[PET-MAD-S 1.6 (machine-learned potential)] tetragonal Ti₃NbCu₂ (space group P4/mmm, no. 123) (remark: without LO-TO splitting): ω_max(Γ) = 277 cm⁻¹
[rigid-ion Morse (force field)] tetragonal Sr₃Sc₂O₆ (space group I4/mmm, no. 139) (remark: without LO-TO splitting): ω_max(Γ) = 750 cm⁻¹
[PET-MAD-S 1.6+D3(BJ) (machine-learned potential)] orthorhombic AlB₃N₂As₂ (space group Pmm2, no. 25) (remark: without LO-TO splitting): ω_max(Γ) = 1145 cm⁻¹
[SevenNet-0 (machine-learned potential)] monoclinic BaSrSi₄ (space group P2/m, no. 10) (remark: without LO-TO splitting): ω_max(Γ) = 298 cm⁻¹
[DFT (PBEsol)] rhombohedral KCuF₆ (space group R-3, no. 148) (remark: without LO-TO splitting): ω_max(Γ) = 632 cm⁻¹
[PET-OMat-S+D3(BJ) (machine-learned potential)] monoclinic C₁₀H₄Cl₂N₄Te₄ (space group P2₁/c, no. 14) (remark: doubtful: it relaxed to a cell whose proportions differ from the given one's by over 8%; without LO-TO splitting): ω_max(Γ) = 3117 cm⁻¹
[PET-MAD-S 1.6 (machine-learned potential)] monoclinic BaTeH₆ (space group C2, no. 5) (remark: without LO-TO splitting): ω_max(Γ) = 1811 cm⁻¹
[MACE-MPA-0 (machine-learned potential)] Ti5In4Al (space group P4/mmm) (remark: without LO-TO splitting): ω_max(Γ) = 292 cm⁻¹
[SevenNet-l3i5 (machine-learned potential)] tetragonal Ni₅PbSi (space group P4/mmm, no. 123) (remark: without LO-TO splitting): ω_max(Γ) = 384 cm⁻¹
[DFT (PBEsol)] orthorhombic Ni₂Ag₂Sn₃ (space group Amm2, no. 38) (remark: without LO-TO splitting): ω_max(Γ) = 208 cm⁻¹
[MACE-MPA-0 (machine-learned potential)] Co7Pd (space group Imm2) (remark: without LO-TO splitting): ω_max(Γ) = 267 cm⁻¹
[PET-OMat-S (machine-learned potential)] hexagonal SrPt₂Zn₃ (space group P6/mmm, no. 191) (remark: without LO-TO splitting): ω_max(Γ) = 211 cm⁻¹
[DFT (PBEsol)] Nb6AgAu3 (space group Amm2) (remark: without LO-TO splitting): ω_max(Γ) = 247 cm⁻¹
[DFT (PBEsol)] RhBi2 (space group C2/m) (remark: without LO-TO splitting): ω_max(Γ) = 196 cm⁻¹
[DFT (PBEsol)] rock-salt lutetium bismuthide (space group Fm-3m, no. 225), -1.5% axial strain in the [001] direction (remark: without LO-TO splitting): ω_max(Γ) = 133 cm⁻¹
[MACE-MPA-0 (machine-learned potential)] Cr2TaMoC4 (space group P2/m) (remark: without LO-TO splitting): ω_max(Γ) = 587 cm⁻¹
[PET-OMat-S (machine-learned potential)] cubic K₂UBr₆ (space group Fm-3m, no. 225) (remark: without LO-TO splitting): ω_max(Γ) = 184 cm⁻¹
[SOGGA11] hexagonal rubidium dichloroiodide (space group P6₃/mmc, no. 194) (remark: without LO-TO splitting): ω_max(Γ) = 287 cm⁻¹
[PET-MAD-S 1.6+D3(BJ) (machine-learned potential)] SrLiTeF (space group P4/nmm) (remark: without LO-TO splitting): ω_max(Γ) = 402 cm⁻¹
[DFT (PBEsol)] CoPtSi (space group P4/nmm) (remark: without LO-TO splitting): ω_max(Γ) = 442 cm⁻¹
[DFT (PBEsol)] trigonal Cs₂Li₄WO₆ (space group P-3m1, no. 164) (remark: without LO-TO splitting): ω_max(Γ) = 769 cm⁻¹
[HSE06 hybrid DFT] trigonal Sr₂SnTe₃ (space group P-3m1, no. 164) (remark: without LO-TO splitting): ω_max(Γ) = 153 cm⁻¹
[GFN1-xTB (tight binding)] trigonal In₂Al₆As₇Sb (space group P3m1, no. 156) (remark: without LO-TO splitting): ω_max(Γ) = 369 cm⁻¹
[MACE-MPA-0 (machine-learned potential)] tetragonal PbGeAs₂ (space group I-42d, no. 122) (remark: doubtful: it relaxed to a cell whose proportions differ from the given one's by over 8%; without LO-TO splitting): ω_max(Γ) = 241 cm⁻¹